AgCl (silver monochloride) (P4$_{2}$/mnm, #136), (110) face, d$_{slab}$ = 12.5 Å by DFT (PBEsol) (remark: doubtful: the cells may differ in a second way, such as a distortion that only some of them made, so their differences needn't come from the stated change) -> EA 4.82 eV [expt.: AgCl (Fm-3m): electron affinity = 3 eV]
trigonal Na$_{3}$InCl$_{6}$, (0001) face, d$_{slab}$ = 12.4 Å by DFT (PBEsol) -> EA 4.35 eV
Ba$_{2}$AuP (R3m, #160), (11$\bar{2}$0) face, d$_{slab}$ = 9.1 Å by BEEF-vdW -> EA 2.47 eV
Cd2HgSe2Te (Cm), (010) surface, 4.4 Å film by SG4 -> EA 3.65 eV
BiF$_{2}$Cl (Cmcm, #63), (001) face, d$_{slab}$ = 7.2 Å by HSEsol -> EA 4.42 eV
GeSi$_{3}$ (Pmmn, #59), (100) face, 11.7 Å thick hydrogen-passivated film by DFT (r2SCAN) -> EA 3.51 eV
PtS2Cl2 (C2/m), sheet, 4 layers by HSE06+D3 -> EA 6.00 eV
Ca3Ag2F8 (P2/m), (100) surface, 13.3 Å film by hybrid DFT (HSE06) -> EA 3.03 eV
LaFe$_{2}$AlO$_{6}$ (Imm2, #44), (100) face, d$_{slab}$ = 11.1 Å by HSE03 -> EA 4.44 eV
HgAlSCl (P3m1, #156), (11$\bar{2}$0) face, d$_{slab}$ = 5.4 Å by DFT (PBEsol) -> EA 3.92 eV
InGeS$_{3}$ (P$\bar{3}$1m, #162), free-standing 2D crystal, N = 4 layers by r²SCAN+D3(BJ) -> EA 4.76 eV
Cs$_{2}$PdH$_{4}$ (P4$_{2}$/mnm, #136), (100) face, d$_{slab}$ = 15.3 Å by DFT (r2SCAN) -> EA 1.20 eV